Calculated properties

AgAu3In in C2/c, #15 was studied in r²SCAN, where its density of states within about 0.2 eV of the Fermi level equals 0.284 states/eV per atom, its shear modulus (Hill average) equals 19.47 GPa, its Young's modulus (Hill average) equals 55.44 GPa, its Poisson's ratio (Hill average) equals 0.424, its longitudinal speed of sound in a polycrystal equals 3.145 km/s and its transverse speed of sound in a polycrystal equals 1.145 km/s.
CuIr7 in Fm-3m, #225 (-2% isotropic strain within the (001) plane) was studied in GGA-PBEsol, where its computed band gap equals 0.0 eV.
Within HSE, Mg4SiGeO8 in F-43m (+1.5% biaxial strain in the (001) plane) is found to have a density of 3.921 g/cm³, a mean distance to the nearest neighbour of 1.812 Å, a shortest distance from Si to its first shell of neighbours of 1.677 Å, a longest distance from Si to its first shell of neighbours of 1.677 Å and a strain normal to the (001) plane of -1.115 %.
Within SevenNet-0 (machine-learned potential), PbZn2SeTe2 in P3m1, #156 is found to have a formation energy of -0.5 eV per atom.
Mg2Au2Ga in Immm, #71 (under biaxial strain of +3% in the (010) plane, other dimensions fixed) was studied in r²SCAN, where its mean distance to the nearest neighbour equals 2.734 Å, its shortest distance from Mg to its first shell of neighbours equals 2.899 Å and its longest distance from Mg to its first shell of neighbours equals 3.683 Å.
Within HSE, LiZrCoSi in P4_2/mmc, #131 is found to have a computed band gap of 0.0 eV.
Within r²SCAN, Zn6SSeTe4 in P3m1, #156 is found to have a hole mass (harmonic mean over directions) of 0.305 m_e.
TiAuNiGa in F-43m, #216 was studied in GGA-PBEsol, where its lowest optical phonon at the zone centre (negative if imaginary) equals 68.06 cm⁻¹.
GdPdSn2 in P4/nmm, #129 was studied in r²SCAN, where its formation energy equals -0.7 eV per atom.
V4CrRu3 in P4/mmm, #123 was studied in LDA (VWN), where its density of states within about 0.2 eV of the Fermi level equals 1.060 states/eV per atom.
Within rSCAN, CoN in P-6m2 is found to have a density of states within about 0.2 eV of the Fermi level of 0.688 states/eV per atom and a mean Fermi velocity of 3.351 10⁵ m/s.
Within HSE06+D3(BJ), AuPTe2 in Pm, #6 is found to have a computed band gap of 0.0 eV.
In2NBi in P4/nmm, #129 was studied in GGA-PBEsol, where its formation energy equals 0.3 eV per atom.
Within HSE, FrRb2NbTe4 in I-42m is found to have a computed band gap of 1.9 eV.
Within LDA, C28H30O2S2 in P-1, #2 (at 2 GPa) is found to have an electron effective mass of 1.43 electron masses.
Within optB88-vdW, Ba2MgAgAl4 in C2/m, #12 ([010] axis strained uniaxially by +1.6%) is found to have a computed band gap of 0.0 eV.
Within MACE-MPA-0+D3(BJ) (machine-learned potential), LiCd2GaTe4 in I-42m, #121 is found to have a volume of 32 Å³ per atom.
KIrS2 in R-3m, #166 was studied in MACE-MPA-0 (machine-learned potential), where its bulk modulus equals 66 GPa.
Within HSE12s, HfNbCrN3 in C2/c, #15 is found to have a density of states within about 0.4 eV of the Fermi level of 0.211 states/eV per atom, a spin polarisation near the Fermi level of 19.58 % and a largest spin moment on one atom of 2.862 μB.
Within GGA-PBEsol, Sr5Pt2Sn in I4/mcm is found to have a density of states within about 0.4 eV of the Fermi level of 0.548 states/eV per atom, a shear modulus (Hill average) of 17.41 GPa, a Young's modulus (Hill average) of 44.88 GPa, an elastic constant C11 of 56.24 GPa, an elastic constant C12 of 32.19 GPa and an elastic constant C13 of 24.70 GPa.
Within GGA-PBEsol, Ga4PBi3 in R3m, #160 is found to have a formation energy of 0.0 eV per atom.
BaAs in P-6m2 (on the lattice of BaSb) was studied in HSE, where its computed smallest direct gap equals 1.065 eV.
NiGe in P2_13, #198 ([111] axis strained uniaxially by +1%) was studied in GGA-PBEsol, where its computed band gap equals 0.0 eV.
Within PBEsol+DMFT, FeO2Cl in C2/m, #12 is found to have a largest lasting moment of a d shell in the paramagnet of 4.756 μB and a largest instantaneous moment of a d shell of 4.778 μB.